HSE06@PBE run on eitelite Na2MgC2O6 finished: calculated lowest direct band-gap energy E_dir = 6.781 eV